## Pd4SeS7 [R3]
optB86b-vdW results
remark: doubtful: it includes the strain energy of another functional's geometry
energy of mixing from PdSe2 and PdS2 in the Pa-3 structure: 9.101 meV/atom

## Pd4Se3S5 [R3]
PET-OMat-S (machine-learned potential) results
remark: doubtful: the cell and its end members may not have kept one structure
energy of mixing from PdSe2 and PdS2 in the Pa-3 structure: 15.59 meV/atom